Computed values

* Ir₂Co₅NiGe₄ in Fmm2, orthorhombic: DFT-HSE06 (remark: doubtful: the cell isn't fully relaxed) magnetic moment 0.69 μ_B/atom
* Zr₂TiS₂Se₄ in C2/m, monoclinic: optPBE-vdW formation energy -1.42 eV per atom
* Y₃Zn₂Si in P4/mmm, tetragonal, in the unit cell of Y₃Zn₂Ga: DFT-r2SCAN min. optical phonon freq. at Γ (imag. as negative) 65.13 1/cm
* KCa₂InCl₆ in R3, rhombohedral, in the unit cell of KCa₂InBr₆: DFT-PBEsol calculated min. direct gap 4.069 eV
* Al₃Sn in Pm3̄m, cubic: DFT-PBEsol room-temperature resistivity 7.7 μΩ-cm
* Ti₄NiAg in Cmmm, orthorhombic: DFT-r2SCAN density 6.264 g/cm³, avg. NN distance rNN 2.753 Å, a-axis lattice constant 4.137 Å, lattice parameter b 11.05 Å, length of lattice vector c 4.154 Å, Ni-site bond length averaged over the 12 nearest neighbours 2.815 Å
* LiPbF₃ in R3m, rhombohedral: DFT (LDA) hole effective mass mh* harmonically averaged over directions 1.154 m0
* CaPdGa₆ in P4/mmm, tetragonal, in the unit cell of CaPdAl₆: MACE-MPA-0 (machine-learned potential) min. optical phonon freq. at Γ (imag. as negative) 51.84 1/cm